{"compound": "CaS(100) [Fm-3m]/SrO2(001) [I4/mmm]", "method": "r2SCAN+rVV10", "work of separation [J/m²]": 0.414, "shortest distance across [Å]": 2.53, "interface dipole [eV]": 0.327}
{"compound": "4H SiC(11-20) on C2/c BiVO4(010)", "method": "r2SCAN+rVV10", "work of separation [J/m²]": 2.64, "shortest distance across [Å]": 1.65, "interface dipole [eV]": -0.0961}
{"compound": "NiAl(110)/bixbyite-type Sc2O3(110) stack", "method": "r2SCAN+rVV10", "remark": "this method failed a lab check: a work of adhesion's change between two substrates", "work of separation [J/m²]": 1.11, "work of adhesion (at most twice the metal's surface energy) [J/m²]": 1.11, "contact angle [degrees]": 117}
{"compound": "P-6m2 NbN(10-10) on P63/mmc Hf(10-11), fit 3", "method": "r2SCAN+rVV10", "work of separation [J/m²]": 4.01, "shortest distance across [Å]": 2.02, "contact potential [eV]": 1.52}
{"compound": "NbN(10-11) [P-6m2]/Sb2S3(100) [Pnma]", "method": "r2SCAN+rVV10", "remark": "this method failed a lab check: work of separation", "work of separation [J/m²]": 2.53}
{"compound": "Pd2Ge(10-10) [P-62m]/Ag2F(01-11) [P-3m1]", "method": "r2SCAN+rVV10", "work of separation [J/m²]": 1.76, "shortest distance across [Å]": 2.34, "contact potential [eV]": 0.0531}
{"compound": "Pmmn Cu3Al(100) on P63/mmc Ti2InN(0001)", "method": "r2SCAN+rVV10", "work of separation [J/m²]": 4.19, "shortest distance across [Å]": 2.49, "contact potential [eV]": 0.0222}
{"compound": "Fm-3m NaH(100) on P63/mmc MoSe2(0001)", "method": "r2SCAN+rVV10", "work of separation [J/m²]": 0.250, "shortest distance across [Å]": 3.13, "interface dipole [eV]": -0.407}
{"compound": "Ni(111) on MoN(0001) (δ-MoN structure)", "method": "r2SCAN+rVV10", "work of separation [J/m²]": 3.63, "work of adhesion (at most twice the metal's surface energy) [J/m²]": 3.63, "contact angle [degrees]": 62.1, "spacing [Å]": 1.24}
{"compound": "MoN(10-10) [P63mc]/SiSe2(110) [Ibam]", "method": "r2SCAN+rVV10", "remark": "this method failed a lab check: work of separation", "work of separation [J/m²]": 0.637}
{"compound": "K(110) [Im-3m]/TaON(100) [P21/c]", "method": "r2SCAN+rVV10", "remark": "this method failed a lab check: work of separation", "work of separation [J/m²]": 1.13}
{"compound": "W(110) [Im-3m]/InSe(0001) [P-6m2]", "method": "r2SCAN+rVV10", "remark": "this method failed a lab check: work of separation", "work of separation [J/m²]": 1.58}